An O atom (bonded to 2 In, 1 Ga and 1 Zn at 1.84 to 2.23 Å) in a-InGaZnO (In:Ga:Zn = 3:1:1) (sample 4, generated by quenching, no defect introduced) was studied in r2SCAN meta-GGA (remark: such values missed their lab check; a learned potential made the glass), where its ¹⁷O C_Q equals 2.63 MHz and its asymmetry parameter of the nuclear quadrupole interaction equals 0.78.
Within DFT-LDA, layered hexagonal (held flat) Al0.67Sc0.33N with Ga on 16.7% of the cation sites (clamped to the wurtzite phase's (0001) plane at -1% biaxial strain, one quasi-random Al24Sc16Ga8N48 cell) (remark: not checked against measurements) is found to have an a of 3.217 Å and a lattice constant c of 4.548 Å.
Within r2SCAN meta-GGA, wurtzite ZnO with Mg on 66.7% of the cation sites (stress-free, one quasi-random Mg32Zn16O48 cell) (remark: not checked against measurements) is found to have an a of 3.263 Å and a lattice constant c of 5.122 Å.
Within r2SCAN meta-GGA, a vacant silicon site at a stacking fault lying in the (001) plane of orthorhombic TiSi₂ (Fddd) (1/4[110] shift, indexed in the cell with c > a > b) (remark: not checked against measurements) is found to have a ΔE_seg (site adjacent to the fault plane, nearest position, negative = segregation favored) of -0.034 eV and a segregation energy at the lowest-energy site near the fault (negative = bound) of -0.072 eV.
As at a substitutional site in cubic C (Fd-3m) (charge +1, atom: C with 4 C at 1.52 to 1.56 Å, 2.6 Å from the defect) was studied in r2SCAN ΔSCF (remark: such values missed their lab check), where its C 1s binding energy shift with respect to the pristine bulk equals 1.03 eV, its initial-state C 1s binding-energy shift with respect to the pristine crystal equals 1.03 eV and its final-state contribution to the C 1s core-level shift relative to the perfect crystal equals 0.00 eV.
The reaction O-H* + Ru(EtCp)2 → O-Ru(EtCp)* + EtCpH (Ru(EtCp)2 = bis(ethylcyclopentadienyl)ruthenium) at a full inhibitor layer of bis(dimethylamino)dimethylsilane (bound by SiMe2(NMe2)2 + H* → SiC4H12N* + C2H7N; 1.7 per nm²) on amorphous HfO₂ film surface with an areal OH density of 6.7/nm² (1.19 nm² surface unit cell) was studied in r2SCAN+rVV10 (remark: not checked against measurements; a surface atom is drawn up, over an unknown barrier; one patch of a glass that a learned potential made; the separated products may be too high), where its ΔE, separated reactants → separated products equals 3.40 eV.
cyclo[C(CHCH₂)CHCHCHCHCH]* + O* → cyclo[C(CHCH)CHCHCHCHCH]* + OH* on Mo(110) was studied in r2SCAN+rVV10//rev-vdW-DF2 (remark: the same calculation in rev-vdW-DF2 missed its lab check), where its transition-state energy relative to the separately adsorbed reactants equals 1.44 eV.
CH3NCCH2 adsorbed on Si-terminated CoSi2(111) was studied in rev-vdW-DF2 (remark: this method missed its lab check on binding energies), where its Gibbs adsorption energy within the harmonic approximation at 200 °C and 10 Pa equals -0.91 eV, its Gibbs adsorption energy within the harmonic approximation at 300 °C and 10 Pa equals -0.62 eV and its Gibbs adsorption energy within the harmonic approximation at 400 °C and 10 Pa equals -0.33 eV.